DFT results

r²SCAN run on Co4Fe [I4/m, No. 87] finished: formation energy per atom = 0.00 eV per atom
r²SCAN run on In5Te [Cm, No. 8] finished: formation energy per atom = -0.09 eV per atom
r2SCAN+U run on FeO5SbSr [Pbam, No. 55] finished: formation energy per atom = -2.13 eV per atom
r²SCAN run on AlV2 [I4/mmm, No. 139] finished: formation energy per atom = -0.23 eV per atom
r²SCAN run on Ti3InO [Pm-3m] finished: formation energy per atom = -1.25 eV per atom
r²SCAN run on Ag2Mg [Cmcm, No. 63] finished: formation energy per atom = -0.15 eV per atom
r²SCAN run on Ca3ErPd4 [P4/mmm, No. 123] finished: formation energy per atom = -0.76 eV per atom
r²SCAN run on F5Mn3O [C2/m, No. 12] finished: formation energy per atom = -2.73 eV per atom